Calculated properties

Task: estimate the r²SCAN result for Pt substituting for Fe in FeNi5 in Amm2 (1 in 6).
Answer: DOS near EF (about ±0.4 eV) 1.046 states/eV per atom, DOS spin polarization near EF -71.59 %, net spin magnetisation per cell 36.19 Bohr magnetons and maximum site-projected spin moment 3.096 Bohr magnetons

Task: estimate the HSE result for S substituting for N (site 1 of 2) in Sc10Ge4N3 in I4/mmm (1 in 6).
Answer: DOS near EF (about ±0.4 eV) 0.543 states/eV per atom

Q: What does MGGAC give for hexagonal CoNiCu2 in #187?
A: The DOS near EF (about ±0.4 eV) is 0.690 states/eV per atom, the DOS spin polarization near EF is -48.57 % and the maximum site-projected spin moment is 1.960 Bohr magnetons.

Q: What does DFT-LDA give for tetragonal Nb8N in #136?
A: The DOS near EF (about ±0.4 eV) is 0.904 states/eV per atom.